First-principles data

According to DFT (r2SCAN), Mg2BiLiNa2O6 in C2/m has an electron density of states mass of 0.54 m_e, an effective density of conduction states at 300 K of 9.9e+18 per cm³, a distance to the next conduction band of 4.39 eV, a hole mass of 4.6 m_e, a hole density of states mass of 9.1 m_e and an effective density of valence states at 300 K of 6.9e+20 per cm³.

According to DFT (r2SCAN), NpScBaO6 in P-31c has an electron density of states mass of 24 m_e, an effective density of conduction states at 300 K of 3e+21 per cm³, a distance to the next conduction band of 0.00 eV, a hole mass of 3.8 m_e, a hole density of states mass of 5.3 m_e and an effective density of valence states at 300 K of 3e+20 per cm³.

According to DFT (r2SCAN), MgBaB2O5 in P21/c has an electron density of states mass of 0.54 m_e, an effective density of conduction states at 300 K of 9.8e+18 per cm³, a distance to the next conduction band of 0.89 eV, a hole mass of 10 m_e, a hole density of states mass of 11 m_e and an effective density of valence states at 300 K of 8.9e+20 per cm³.

According to r²SCAN+rVV10, HgCs2I4 in P21/m has an electron density of states mass of 0.58 m_e, an effective density of conduction states at 300 K of 1.1e+19 per cm³, a distance to the next conduction band of 0.37 eV, a hole mass of 0.80 m_e, a hole density of states mass of 1.8 m_e and an effective density of valence states at 300 K of 6.2e+19 per cm³.

At the DFT (r2SCAN) level, PuY2CeO8 in Pmmm shows an electron density of states mass of 6.1 m_e, an effective density of conduction states at 300 K of 3.7e+20 per cm³, a distance to the next conduction band of its spin of 0.39 eV, a hole mass of 2.7 m_e, a hole density of states mass of 3.4 m_e and an effective density of valence states at 300 K of 1.6e+20 per cm³.

At the DFT (r2SCAN) level, CaYb2O4 in Pnma shows an electron density of states mass of 13 m_e, an effective density of conduction states at 300 K of 1.2e+21 per cm³, a distance to the next conduction band of its spin of 0.00 eV, a distance to the conduction bottom of the other spin of 3.05 eV, a hole mass of 3.9 m_e and a hole density of states mass of 2.6 m_e.

According to DFT (r2SCAN), NpBi2YO8 in Cmmm has an electron density of states mass of 33 m_e, an effective density of conduction states at 300 K of 4.8e+21 per cm³, a distance to the next conduction band of 0.54 eV, a hole mass of 1.4 m_e, a hole density of states mass of 1.5 m_e and an effective density of valence states at 300 K of 4.8e+19 per cm³.

According to r²SCAN+rVV10, C8H15N3S in P-1 has an electron density of states mass of 3.0 m_e, an effective density of conduction states at 300 K of 1.3e+20 per cm³, a distance to the next conduction band of 0.31 eV, a hole mass of 2.6 m_e, a hole density of states mass of 4.4 m_e and an effective density of valence states at 300 K of 2.3e+20 per cm³.

According to DFT (r2SCAN), AgScW2O8 in P1 has an electron density of states mass of 4.7 m_e, an effective density of conduction states at 300 K of 2.5e+20 per cm³, a distance to the next conduction band of 0.30 eV, a hole mass of 2.8 m_e, a hole density of states mass of 3.6 m_e and an effective density of valence states at 300 K of 1.7e+20 per cm³.

At the r²SCAN+rVV10 level, RaCaMgAs2 in Cmc21 shows an electron density of states mass of 0.45 m_e, an effective density of conduction states at 300 K of 7.7e+18 per cm³, a distance to the next conduction band of 1.15 eV, a hole mass of 0.47 m_e, a hole density of states mass of 0.68 m_e and an effective density of valence states at 300 K of 1.4e+19 per cm³.

According to r²SCAN+rVV10, CuIn2PSe2 in I-4m2 has an electron density of states mass of 0.034 m_e, an effective density of conduction states at 300 K of 1.6e+17 per cm³, a distance to the next conduction band of 1.61 eV, a hole mass of 0.85 m_e, a hole density of states mass of 1.8 m_e and an effective density of valence states at 300 K of 5.9e+19 per cm³.

According to r²SCAN+rVV10, Pb4Te2SeS in P2/m has an electron density of states mass of 0.28 m_e, an effective density of conduction states at 300 K of 3.7e+18 per cm³, a distance to the next conduction band of 0.03 eV, a hole mass of 0.16 m_e, a hole density of states mass of 0.24 m_e and an effective density of valence states at 300 K of 3e+18 per cm³.

At the DFT (r2SCAN) level, SbO2F in Pnna shows an electron density of states mass of 0.47 m_e, an effective density of conduction states at 300 K of 8.2e+18 per cm³, a distance to the next conduction band of 1.79 eV, a hole mass of 3.4 m_e, a hole density of states mass of 5.8 m_e and an effective density of valence states at 300 K of 3.5e+20 per cm³.

At the r²SCAN+rVV10 level, ZrLiCsSe3 in P21/m shows an electron density of states mass of 2.4 m_e, an effective density of conduction states at 300 K of 9.1e+19 per cm³, a distance to the next conduction band of 0.22 eV, a hole mass of 0.98 m_e, a hole density of states mass of 2.7 m_e and an effective density of valence states at 300 K of 1.1e+20 per cm³.

According to r²SCAN+rVV10, TlCsBr4 in P212121 has an electron density of states mass of 0.73 m_e, an effective density of conduction states at 300 K of 1.6e+19 per cm³, a distance to the next conduction band of 0.05 eV, a hole mass of 3.5 m_e, a hole density of states mass of 5.7 m_e and an effective density of valence states at 300 K of 3.4e+20 per cm³.

At the r²SCAN+U level, FeMgFrF6 in Imma shows an electron density of states mass of 49 m_e, an effective density of conduction states at 300 K of 8.6e+21 per cm³, a distance to the next conduction band of its spin of 0.01 eV, a hole mass of 23 m_e, a hole density of states mass of 19 m_e and an effective density of valence states at 300 K of 2.1e+21 per cm³.

At the DFT (r2SCAN) level, K7O12Cl in R-3 shows an electron density of states mass of 7.7 m_e, an effective density of conduction states at 300 K of 5.3e+20 per cm³, a distance to the next conduction band of its spin of 0.00 eV, a distance to the conduction bottom of the other spin of 3.85 eV, a hole mass of 25 m_e and a hole density of states mass of 20 m_e.

At the r²SCAN+U+rVV10 level, NaMo6Cl13 in P-1 shows an electron density of states mass of 19 m_e, an effective density of conduction states at 300 K of 2.1e+21 per cm³, a distance to the next conduction band of 0.08 eV, a hole mass of 17 m_e, a hole density of states mass of 13 m_e and an effective density of valence states at 300 K of 1.1e+21 per cm³.

At the DFT (r2SCAN) level, MgSO4 in F-43m shows an electron density of states mass of 0.65 m_e, an effective density of conduction states at 300 K of 1.3e+19 per cm³, a distance to the next conduction band of 3.13 eV, a hole mass of 3.6 m_e, a hole density of states mass of 16 m_e and an effective density of valence states at 300 K of 1.7e+21 per cm³.

At the r²SCAN+rVV10 level, Ce2TlCs3Te6 in C2/m shows an electron density of states mass of 28 m_e, an effective density of conduction states at 300 K of 3.8e+21 per cm³, a distance to the next conduction band of 0.00 eV, a hole mass of 2.9 m_e, a hole density of states mass of 5.4 m_e and an effective density of valence states at 300 K of 3.2e+20 per cm³.

At the DFT (r2SCAN) level, NaLuS2 in R-3m shows an electron density of states mass of 1.4 m_e, an effective density of conduction states at 300 K of 4.1e+19 per cm³, a distance to the next conduction band of 2.74 eV, a hole mass of 0.84 m_e, a hole density of states mass of 1.8 m_e and an effective density of valence states at 300 K of 5.8e+19 per cm³.

At the r²SCAN+rVV10 level, C14H17FN2O2S in P21 shows an electron density of states mass of 6.5 m_e, an effective density of conduction states at 300 K of 4.1e+20 per cm³, a distance to the next conduction band of 0.00 eV, a hole mass of 11 m_e, a hole density of states mass of 7.7 m_e and an effective density of valence states at 300 K of 5.3e+20 per cm³.

According to r²SCAN+U, CrGdSrO4 in I4mm has an electron density of states mass of 1.5 m_e, an effective density of conduction states at 300 K of 4.5e+19 per cm³, a distance to the next conduction band of its spin of 0.19 eV, a hole mass of 3.4 m_e, a hole density of states mass of 6.2 m_e and an effective density of valence states at 300 K of 3.9e+20 per cm³.

According to r²SCAN+U, Fe2K4Cs2O5 in C2/m has an electron density of states mass of 0.56 m_e, an effective density of conduction states at 300 K of 1e+19 per cm³, a distance to the next conduction band of its spin of 0.71 eV, a hole mass of 16 m_e, a hole density of states mass of 13 m_e and an effective density of valence states at 300 K of 1.2e+21 per cm³.

According to r²SCAN+U, FeBa2O4 in P21/c has an electron density of states mass of 12 m_e, an effective density of conduction states at 300 K of 1e+21 per cm³, a distance to the next conduction band of its spin of 0.00 eV, a hole mass of 20 m_e, a hole density of states mass of 18 m_e and an effective density of valence states at 300 K of 1.9e+21 per cm³.

At the r²SCAN+rVV10 level, PaSc3Rb3S8 in R-3m shows an electron density of states mass of 0.53 m_e, an effective density of conduction states at 300 K of 9.7e+18 per cm³, a distance to the next conduction band of its spin of 0.10 eV, a distance to the conduction bottom of the other spin of 0.08 eV, a hole mass of 24 m_e and a hole density of states mass of 7.3 m_e.

According to r²SCAN+U, MnSb2O6Te in C2/c has an electron density of states mass of 1.8 m_e, an effective density of conduction states at 300 K of 6.2e+19 per cm³, a distance to the next conduction band of its spin of 0.00 eV, a hole mass of 16 m_e, a hole density of states mass of 15 m_e and an effective density of valence states at 300 K of 1.5e+21 per cm³.

At the DFT (r2SCAN) level, TiAg2Te3O12 in C2/m shows an electron density of states mass of 0.48 m_e, an effective density of conduction states at 300 K of 8.5e+18 per cm³, a distance to the next conduction band of 1.33 eV, a hole mass of 2.0 m_e, a hole density of states mass of 3.3 m_e and an effective density of valence states at 300 K of 1.5e+20 per cm³.

At the r²SCAN+rVV10 level, C15H11ClN4 in P-1 shows an electron density of states mass of 6.9 m_e, an effective density of conduction states at 300 K of 4.5e+20 per cm³, a distance to the next conduction band of 0.00 eV, a hole mass of 2.4 m_e, a hole density of states mass of 7.1 m_e and an effective density of valence states at 300 K of 4.7e+20 per cm³.

According to r²SCAN+rVV10, NH4CH2O2N in Ibam has an electron density of states mass of 0.65 m_e, an effective density of conduction states at 300 K of 1.3e+19 per cm³, a distance to the next conduction band of 1.02 eV, a hole mass of 11 m_e, a hole density of states mass of 18 m_e and an effective density of valence states at 300 K of 1.9e+21 per cm³.

According to r²SCAN+rVV10, NpO2F2 in R-3m has an electron density of states mass of 45 m_e, an effective density of conduction states at 300 K of 7.5e+21 per cm³, a distance to the next conduction band of its spin of 0.00 eV, a hole density of states mass of 23 m_e, an effective density of valence states at 300 K of 2.7e+21 per cm³ and a distance to the next valence band of its spin of 0.00 eV.

According to r²SCAN+rVV10, YAgP2Se6 in P-31c has an electron density of states mass of 4.0 m_e, an effective density of conduction states at 300 K of 2e+20 per cm³, a distance to the next conduction band of 0.00 eV, a hole mass of 1.7 m_e, a hole density of states mass of 4.9 m_e and an effective density of valence states at 300 K of 2.7e+20 per cm³.